Calculated properties

Formula, Case, Method, Remark, "net GPC (Ir, 200 °C) [atoms/nm²]"
(EtCp)Ir(CO)2/O2/H2 three-step thermal ALD process for Ir on Ir(111), "doses: 10 Pa for 2 s then 100 Pa for 10 s then 100 Pa for 10 s, with 5 s purges", a mean-field microkinetic model on r²SCAN+rVV10//rev-vdW-DF2 (worse than guessing on published processes), "this model missed its lab check; the precursor already loosens a ligand as it lands; the model has no sink for the precursor's carbon, so any that stays limits growth; no growth of Ir, with solid C favoured; that may be false, as this functional puts deposition too far uphill; not yet steady", 0.0092